First-principles data

Al₃Ag gate on amorphous Al₂O₃ by r2SCAN with HSE06 band edges (remark: a learned potential made the glass; doubtful) -> barrier height ΦBp 4.586 eV
P4/nmm InBi(001) on R-3m Ge4As2Te7(0001) by r2SCAN+rVV10 with HSE06 band edges (remark: this method failed a lab check: a barrier's change between two metals on one substrate) -> barrier height ΦBp -0.11 eV
crystalline Pt₃Al gate on amorphous ZrO₂, with 2 interfacial O atoms per nm² by r2SCAN with HSE06 band edges (remark: a learned potential made the glass; doubtful) -> barrier height ΦBp 2.733 eV
crystalline W₃HfN₄ gate on amorphous HfO₂, with 4.5 interfacial O atoms per nm² by r2SCAN with HSE06 band edges (remark: a learned potential made the glass; doubtful) -> barrier height ΦBp 3.404 eV
Al3Ni on amorphous Al2O3 by r2SCAN with HSE06 band edges (remark: a learned potential made the glass; doubtful) -> barrier height ΦBp 4.693 eV
cubic TmIn₃(100)/cubic Bi₄Si₃O₁₂(100) by r2SCAN+rVV10 with HSE06 band edges (remark: this method failed a lab check: a barrier's change between two metals on one substrate; 4f levels left out) -> barrier height ΦBp 2.58 eV
CrHf gate on amorphous Al₂O₃ by r2SCAN with HSE06 band edges (remark: a learned potential made the glass; doubtful) -> barrier height ΦBp 4.80 eV
crystalline TaN gate on amorphous HfSiO₄, with 2 interfacial O atoms per nm² by r2SCAN with HSE06 band edges (remark: a learned potential made the glass; doubtful) -> barrier height ΦBp 3.137 eV